Calculated properties

compound & symmetry & system & method & remark & result \\
\hline
C1 N3 Ti3 V1 & No. 160 & - & PET-OMAD-S (machine-learned potential) & - & shear modulus (VRH average) 164.0 GPa; Young's modulus (Voigt–Reuss–Hill average) 410.9 GPa; elastic stiffness c11 489.5 GPa; elastic stiffness c12 155.9 GPa; elastic stiffness c13 187.8 GPa; elastic stiffness c33 454.0 GPa \\
Au$_{2}$Cu$_{3}$ intermetallic & No. 166 & neutral vacant Au site, 35-atom host supercell & LDA & - & density of states within about 0.4 eV of the Fermi energy 0.260 states/eV per atom \\
Mo$_{3}$Rh intermetallic & No. 223 & - & AM05+SOC & - & density of states within about 0.4 eV of the Fermi energy 1.182 states/eV per atom \\
Sc8Se6TeS5 & P2/m & - & r2SCAN+D3(BJ) & - & hole effective mass (harmonic mean over directions) 0.352 m_e; excess enthalpy over a mechanical mixture of R$\bar{3}$m Sc$_{4}$Se$_{3}$Te$_{3}$ and R$\bar{3}$m Sc$_{4}$Se$_{3}$S$_{3}$ 21.31 meV atom⁻¹ \\
C1 Ge1 Si8 & No. 160 & - & optB88-vdW & - & density of states within about 0.2 eV of the Fermi energy 0.053 states/eV per atom \\
BaLa2Zn3 & P4/mmm & neutral Zn-on-La antisite, 24-atom cell, from the pure elements & r²SCAN & - & ΔE$_{f}$ 0.97 eV \\
silver mercury indium telluride Ag$_{3}$Hg$_{2}$In$_{3}$Te$_{8}$ & No. 81 & - & HISS & - & volume 33.9 Å3/atom \\
Co$_{3}$Ag$_{2}$Cu$_{2}$ intermetallic & No. 160 & - & r²SCAN & - & net spin moment 0.80 μB/atom \\
tin(II) sulfide & No. 36 & 2D sheet, 3-layer slab & r2SCAN+rVV10 & - & average nearest-neighbor distance 2.594 Å; vertical distance between the top and bottom atoms 14.42 Å; mean interlayer distance 5.736 Å \\
MnSn4TeSe4 & I4/m & - & HSE & - & net spin moment 0.50 μB/atom \\
lanthanum cobalt carbide LaCoC & No. 131 & neutral vacant Co site, 24-atom host supercell & r²SCAN & - & density of states within about 0.4 eV of the Fermi energy 0.582 states/eV per atom \\
titanium zinc silicide Ti$_{2}$Zn$_{5}$Si & No. 55 & (100) face, 8.2 Å thick & rev-vdW-DF2 & - & vacuum work function 3.59 eV \\
Bi2 S2 Te1 & No. 160 & 2D sheet, 2-layer slab & GLLB-SC & - & calculated band gap 0.97 eV \\
Au$_{4}$Ag$_{2}$LiCd$_{2}$ intermetallic & No. 8 & - & HSE & - & density of states within about 0.4 eV of the Fermi energy 0.232 states/eV per atom; excess enthalpy over a mechanical mixture of C2/m Au$_{4}$Ag$_{2}$Li$_{3}$ and C2/m Au$_{4}$Ag$_{2}$Cd$_{3}$ -9.003 meV atom⁻¹ \\
TaCr$_{2}$ intermetallic & No. 227 & Cr-site Nb, on 1 of 16 sublattice sites & GGA-PBEsol & - & density of states within about 0.4 eV of the Fermi energy 0.978 states/eV per atom \\
Sc3Ag2Ga4 & C2/m & (110) surface, 11.8 Å film & GGA-PBEsol & - & vacuum work function 3.75 eV \\
Zr$_{2}$Co$_{2}$Sn intermetallic & No. 65 & - & PET-OMat-S (machine-learned potential) & - & formation energy from the elements -0.45 eV atom⁻¹ \\
magnesium aluminum selenide MgAl$_{2}$Se$_{4}$ & No. 111 & - & HSE & - & unit-cell edge length a 5.460 Å; cell parameter along the c axis 5.956 Å \\
cesium ytterbium sulfide CsYbS$_{2}$ & No. 166 & S-site Te, on 1 of 14 sublattice sites & PBE0 & 4f levels left out & calculated largest energy gap near the Fermi level 3.523 eV; calculated energy separation between the highest filled and lowest empty states 3.523 eV \\
TaCoNiAl intermetallic & No. 216 & - & HSE & - & calculated band gap 0.00 eV \\
zirconium palladium silicide ZrPd$_{2}$Si$_{2}$ & No. 36 & (010) face, 22.4 Å thick & GGA-PBEsol & - & vacuum work function 4.42 eV \\
Fe$_{4}$Pt$_{2}$Pd$_{2}$Ni intermetallic & No. 12 & (100) face, 21.5 Å thick & r²SCAN & - & net spin moment 1.65 μB/atom \\
Cs1 H1 O1 & No. 62 & - & r2SCAN+rVV10 & - & calculated band gap 4.39 eV \\
sodium manganate(VII) & No. 14 & neutral vacant Mn site, 24-atom host supercell & r²SCAN & doubtful: the result may have an error that comes from the set-up or the analysis & mean outward displacement of first-shell atoms from the defect site -1.347 Å \\
In6NP5 & Pmm2 & Fe substituting for In (site 4 of 4), 1 in 12 & MN15 & doubtful: the moment doesn't fit the electron count, so bands are partly filled on this k-mesh & calculated energy separation between the highest filled and lowest empty states 0.000 eV; net spin magnetization integrated over the cell 4.5 μ_B; maximum local spin moment 3.650 μ_B \\
Sr$_{2}$MgZn intermetallic & No. 123 & (110) face, 11.0 Å thick & r2SCAN+SOC & - & specific surface energy 0.54 J/m² \\
Mg$_{3}$Ag$_{12}$Al intermetallic & No. 123 & - & optB88-vdW & - & density of states within about 0.4 eV of the Fermi energy 0.295 states/eV per atom \\
CaLaNiCu intermetallic & No. 38 & (110) face, 7.1 Å thick & PET-OMat-S (machine-learned potential) & - & specific surface energy 0.70 J/m² \\
Nb$_{5}$MoSn$_{2}$ intermetallic & No. 115 & Nb-site vanadium (site 1 of 2), 20% V-doped & r²SCAN & - & density of states within about 0.4 eV of the Fermi energy 0.987 states/eV per atom \\
UO2Br & Cmcm & sheet, 1 layer & r2SCAN+D3(BJ) & - & maximum local spin moment 0.860 μ_B \\
niobium vanadium boride NbV$_{3}$B$_{4}$ & No. 8 & - & r2SCAN-L & doubtful: it includes the strain energy of another functional's geometry & formation energy from the elements -0.78 eV atom⁻¹ \\
Ge6 Se8 Sn1 & - & Se-site As (site 4 of 4) in a sheet, on 1 of 16 sublattice sites & GGA-PBEsol & - & ionization potential (IP) 5.03 eV \\